When Ca₂Zn₄Al₃Sn in C222 is calculated with SG4, the density of states within about 0.4 eV of the Fermi level is 0.264 states/eV per atom and the energy of mixing from CaZn2Al2 and CaZn2Sn2 in the I4/mmm structure is -7.120 meV/atom.

We ran SOGGA on the Pt_Ru defect in YRuIn₃ in Pm3̄m (1/6 substitution) and found that its density of states within about 0.4 eV of the Fermi level is 0.448 states/eV per atom.